Computed values

Formula  Space group  System  Functional  Remark  Result
H2* -> 2 H* on Si-terminated Mo3Si(110)  -  -  rev-vdW-DF2  not checked against measurements  reaction energy with each species adsorbed separately 0.20 eV
methylated a-SiO2 (SiOCH model) with 2.8 Si-CH3 and 1.4 OH per nm²  -  tricarbonyl(2,3-dimethylbutadiene)ruthenium adsorbed on a full inhibitor layer of acetic acid (bound by AcOH + OH* → C2H3O2* + H2O; 0.7 per nm²), 1.45 nm² supercell  r2SCAN+rVV10  one patch of a glass that a learned potential made; the slab may have a lower form  shortest distance from the molecule's H to an inhibitor's O 2.36 Å; h(Ru) of the precursor above the uppermost heavy atom of the unperturbed layer 1.1 Å; net Bader charge of the adsorbed molecule 0.01 e
substrate-free Hf0.5Zr0.5O2 film 5 cation layers thick, cut parallel to the (111) plane of the monoclinic P21/c crystal  -  alternating Hf/Zr layers, coverage of 5 H2O per 49 Å² surface cell on each side  r2SCAN+rVV10  not checked against measurements; some molecules are loosely bound and turn easily; sensitive to the arrangement of H  avg. O bond length (O CN = 3, lower-E_vac side) 2.11 Å; mean Bader (AIM) charge per O atom bonded to 3 cations at the face whose vacuum level lies lower -1.31 e; avg. O bond length (O CN = 4, lower-E_vac side) 2.18 Å; mean Bader (AIM) charge per O atom bonded to 4 cations at the face whose vacuum level lies lower -1.35 e; average bond length of OH bonded to 1 cation on the surface with the lower vacuum level 2.17 Å; ⟨q_Bader⟩ for OH coordinated by 1 cation on the lower-E_vac surface -0.70 e
m-hafnium oxide  -  selenium substituting for oxygen, O site with Hf coordination number 3 and average bond distance 2.08 Å, supercell moment 0 μB for charge +2, 1 μB for charge +1  HISS + one-dimensional multiphonon theory with HSE06 coupling  it has rearranged away from the named sites; one charge is never the lowest (negative U); the host also self-traps holes; depends on where the coupling is taken; such values missed their lab check badly, and real capture can be far faster  hole trapping cross-section at 300 K, direct multiphonon mechanism, trap charge +1 before capture 2.4e-19 cm²
Sb(C2H3O2)(OH)3⁻ (aq)  -  seesaw, singlet, ligand bound by 1 carboxyl O; ligand, in any protonation state: acetate  ωB97M-V/SMD//B3LYP-D4 with no outer waters  -  IAO partial charge of Sb 1.56 e; intrinsic atomic orbital charge on the acetate ligand -0.77 e; mean IAO fragment charge per hydroxido ligand -0.60 e; most positive IAO partial charge among the hydrogen atoms 0.386 e
TiSi2 (titanium disilicide)  No. 63  interstitial titanium, after kicking one silicon atom out of its site  RPBE + defect scattering theory  not checked against measurements; less reliable, as a host atom has left its site; another form may be the real one  Δρ0,avg/c in the dilute limit 62.0 μΩ cm per at.%
CH2CH2CCCHCHC* dissociation to CHCH2CCCHCHC* + H* at the (211) surface of iridium  -  -  harmonic transition-state theory on rev-vdW-DF2  this method missed its lab check on barriers  log10 of the forward rate coefficient in s⁻¹ at 200 °C 10.6; log10 of the forward rate coefficient in s⁻¹ at 300 °C 11.1; log10 of the forward rate coefficient in s⁻¹ at 400 °C 11.4; log10 of the reverse rate constant in s⁻¹ at 300 °C, per site at unit coverages 7.2
an isolated pair of neutral Kr and Ru atoms  -  lowest electronic state found, relative to the separate atoms  scalar-relativistic LDA  not checked against measurements; the basis may hold a barely bound electron too tightly  interaction energy ΔE_int at 0.35 Å 6503.2 eV
monoclinic (P21/c) HfO2 with Ti on 6.25% of the cation sites  -  clamped to the polar phase's (001) plane at -1% biaxial strain, in its own lowest orientation, one quasi-random Hf30Ti2O64 cell  LDA  not checked against measurements  shortest cell edge in the pseudocubic setting 4.908 Å; intermediate axis length of the pseudocubic unit cell 5.118 Å; pseudocubic long-axis length 5.232 Å
zinc blende ZnSe  -  carbon substituting for zinc, under the most favourable growth conditions for the dopant, Δμ_C = 0 eV and Δμ_Zn = -1.7 eV relative to the elemental phases  r2SCAN with HSE06 band edges  not checked against measurements  E_f(q = +2, EF = E_VBM) 3.20 eV; E_f(q = +1, EF = E_VBM) 3.85 eV; E_f(q = 0, EF = E_VBM) 5.04 eV; E_f(q = -1, EF = E_VBM) 6.93 eV; formation energy with the Fermi level at midgap 5.04 eV
β-Ga2O3  C2/m  interstitial As, in the lowest form on its migration path  PBEsol  a rival form or path lies close; not checked against measurements  lowest of the three principal elastic dipole components, charge +3, Fermi level pinned to the VBM (positive = lattice dilation) 19.7 eV; median eigenvalue of Pij for q = +3 and EF = Ev (positive = lattice expansion) 21.4 eV; highest principal component of the elastic dipole tensor, P_max (charge state +3, Fermi level at the valence band maximum, positive for expansion of the host) 23.0 eV
cubic boron arsenide  -  oxygen interstitial, at the global minimum of its migration energy profile  r2SCAN  not checked against measurements  lowest eigenvalue of the elastic dipole tensor in charge state 0 (positive for lattice expansion) 2.6 eV; middle principal value of the elastic dipole tensor Pij at q = 0 (positive = expands the crystal) 3.8 eV; maximum eigenvalue of the elastic dipole tensor Pij for q = 0 (positive = expansive) 26.5 eV
gaseous PbMe4  -  name: tetramethyllead  CCSD(T)//ωB97X-D3(BJ)  not checked against measurements  ionization energy without geometry relaxation 9.10 eV; adiabatic ionisation potential (AIP) 8.20 eV
zinc blende Ge0.5Si0.5  No. 216  lead substituting for germanium  DD-RSH-CAM  -  nearest-neighbour Pb–Si distance, charge state 0 2.55 Å; Δr(Pb) from the lattice site, q = 0 0.03 Å
tetragonal barium titanate  No. 99  tantalum substituting for titanium  DD-RSH-CAM  the perfect host is probably unstable at 0 K  nearest-neighbour Ta–O distance, charge state +1 1.89 Å; Δr(Ta) from the lattice site, q = +1 0.09 Å; nearest-neighbour Ta–O distance, charge state 0 1.92 Å; Δr(Ta) from the lattice site, q = 0 0.12 Å
Ge-substituted ZnO (P63mc, Zn-site dopant fraction 2.08%, dopant density 8.8×10²⁰ cm⁻³)  -  periodically doped with neutral impurities, r2SCAN cell parameters from before doping, excluding SOC  HSE06 on r2SCAN geometries  not checked against measurements  doped-to-undoped band velocity ratio at the Fermi surface, corrected for supercell band folding 1.03; retained spectral weight (unfolded band, Fermi surface) 92 %; site-projected band weight on Ge (Fermi surface) 2.5 %; projected weight of the undoped band on the atom to be replaced, at the Fermi surface 0.9 %